DFT results

Formula, Symmetry, System, Theory, Remark, ¹⁷⁷Hf Fermi contact hyperfine interaction [MHz], Axial part (A∥ − A_iso)/2 of the ¹⁷⁷Hf hyperfine tensor [MHz]
monoclinic hafnia, "P2₁/c, monoclinic", "indium-sulfur pair (In_Hf–S_O), charge 0, spin 1/2, on the O site with 3 Hf at a mean 2.08 Å, about C1 symmetry, nucleus: Hf with 6 O at 2.04 to 2.22 Å and 1 S at 2.84 Å, 2.84 Å from the atom with the most spin", PBEsol on HSE06 geometries, this charge is never the stable one; the isotropic part lacks core polarization, 9.73, 3.66
ordered Hf₀.₅Zr₀.₅O₂, "Pc, monoclinic", "carbon-titanium pair (C_O–Ti_Hf), polar orthorhombic phase, Hf and Zr in alternate (001) planes, charge +1, spin 1/2, on the O site with 2 Hf and 1 Zr at a mean 2.11 Å, about C1 symmetry, nucleus: Hf with 6 O at 2.10 to 2.29 Å and 1 C at 2.29 Å, 2.29 Å from the atom with the most spin", PBEsol on HSE06 geometries, hardly checked against measurements for such a metal; this charge is never the stable one; the isotropic part lacks core polarization, 57.3, 8.49